Computed values

[PBE0-D3(BJ)/SMD//B3LYP-D4] reaction of HOCl with GeH2(SiH3)2 in water to give HCl and GeH2(SiH3)(OSiH3), 1 M undissociated species in pure water, implicit solvent only (remark: checked against only a few measurements): Gibbs energy of reaction at 25 °C = -313.6 kJ/mol
[harmonic transition-state theory on rev-vdW-DF2] the reaction Ir(CH3C(O)CC(CH3)O)(acac)2* → Ir(acac)2* + CH3C(O)CC(CH3)O* on Ir(111), acac: acetylacetonate (remark: this method missed its lab check on barriers): log10 of the forward rate constant in s⁻¹ (200 °C) = 6.4, log10 of the forward rate constant in s⁻¹ (300 °C) = 7.6, log10 of the forward rate constant in s⁻¹ (400 °C) = 8.5, log10 of the backward rate constant in s⁻¹ (300 °C, per site at unit coverages) = 2.4
[transition-state theory on optB88-vdW//r2SCAN+rVV10] wurtzite CoO(0001) with 5.7 bridging OH per nm² (a model of cobalt's native oxide), reaction OH* + Hacac → acac* + H2O (Hacac = acetylacetone (enol)), 1.40 nm² cell, gas at 10 Pa (remark: not checked against measurements; this method nearly closes the oxide's gap): Arrhenius activation energy of desorption of the gaseous product (250 °C) = 0.57 eV, log10 of the rate constant of desorption of the gaseous product in s⁻¹ (250 °C) = 10.6
[scalar-relativistic MP2] isolated neutral Sb–Ir atom pair, lowest-lying state found, unrestricted orbitals (remark: unlike r2SCAN's): net number of unpaired spins (0.9 Å apart) = 0.00
[r2SCAN with HSE06 band edges] rutile tin(IV) oxide, Co_Sn, at the chemical-potential limit giving the lowest formation energy, Δμ(Co) = -1.77 eV, Δμ(Sn) = -3.41 eV (elemental references) (remark: a lower state may be missing; not checked against measurements): formation energy with Fermi level at valence band top (charge +3) = 1.52 eV
[HSE06-D3(BJ)//r2SCAN+rVV10] exposed (100) plane of delta-phase ZnCl2, reaction Zn(C2H5)* + Cl* → Zn vacancy + ZnCl(C2H5)(g) at a top Zn atom (originally bonded to 4 Cl), periodic surface cell, 1.82 nm² in area (remark: not checked against measurements): desorption energy of the etch product = 1.85 eV
[ωB97X-D3(BJ)] the gas-phase abstraction Cu(iPr-amd) + CH3 → Cu(CH3CH(CH2)NC(CH3)NCH(CH3)CH3) + CH4, iPr-amd: N,N'-diisopropylacetamidinate: reaction entropy at 298 K and 1 bar = -19.9 J/(mol K), zero-point contribution to the reaction enthalpy = 6.6 kJ/mol
[ωB97M-V//ωB97X-D3(BJ)] cleavage of the Ge(OH)3–F bond in gas-phase GeF(OH)3 (remark: not checked against measurements): bond dissociation energy at 0 K = 5.43 eV
[RPBE//rev-vdW-DF2] Al(CH3)F2 adsorbed on Al-terminated γ-TiAl(110) (remark: the same calculation in rev-vdW-DF2 missed its lab check on binding energies): harmonic free energy of adsorption at 10 Pa (200 °C) = 0.03 eV, harmonic free energy of adsorption at 10 Pa (300 °C) = 0.30 eV, harmonic free energy of adsorption at 10 Pa (400 °C) = 0.56 eV
[RPBE//rev-vdW-DF2] surface reaction *BF → *B + *F on the Mo(110) surface already carrying 23.2 boron atoms per nm², slab area 1.12 × 10⁻¹⁴ cm² per cell (remark: the barrier may be too high, as the path starts above the reactants' lowest state): activation barrier from the adsorbed reactant = 1.49 eV, reverse activation barrier from the separately adsorbed products = 1.48 eV, energy of the transition state less that on the clean surface, both relative to the gas = -0.44 eV
[LAK on r2SCAN geometries] amorphous In-Ga-O with In:Ga = 3:1, metal with the most spin at an O vacancy (charge +1) (remark: not checked against measurements; a learned potential made the glass; the isotropic part lacks core polarization; such forms are almost never the stable ones; most sites may ionize in a larger cell): isotropic ¹¹⁵In hyperfine coupling (mean over 6 sites where that is In) = 2463 MHz, isotropic ¹¹⁵In hyperfine coupling (lowest of 6 sites where that is In) = 881 MHz, isotropic ¹¹⁵In hyperfine coupling (highest of 6 sites where that is In) = 5667 MHz, scatter (1σ) of the isotropic ¹¹⁵In hyperfine coupling (over 6 sites where that is In) = 1712 MHz
[LAK ΔSCF on r2SCAN geometries] amorphous-phase InGaZnO4, Ga atom (with a share of the trapped electrons; neighbours O at 1.86, 1.95 and 1.96 Å; nearest metal Zn at 2.80 Å; 3.11 Å from the defect) at an O vacancy holding one H (charge -1; as H on metal; the missing O was bonded to 2 Ga and 1 Zn; nearest metals Ga at 1.9 Å, Zn at 2.5 Å, Ga at 2.9 Å, Ga at 3.1 Å and In at 3.6 Å) (remark: not checked against measurements; a learned potential made the glass; metals trap two of the electrons, and in HSE06 such forms are almost never as stable as charge +1; includes a lasting rearrangement of the glass; without the cell's charged background, about 0.2 eV higher per unit of positive charge): core-level Ga 2p binding-energy shift (relative to its element's mean in the defect-free film) = -0.48 eV